DFT results

Within r2SCAN+rVV10 + transition-state theory with a kT/h prefactor, a near-interface Ge dangling bond backed by three O, GeO<sub>2</sub> on Ge(110) (2.0 Å into the amorphous GeO2 from interface 2, total charge 0, reaction: Ge• + H2 → Ge-H + H) (remark: one path at one site in one model; an end point may not be fully relaxed; not checked against measurements) is found to have a log10(k<sub>f</sub>/s⁻¹) with zero-point energy correction at 125 °C of -1.2 and a log10(k<sub>f</sub>/s⁻¹) with zero-point energy correction at 400 °C of 4.8.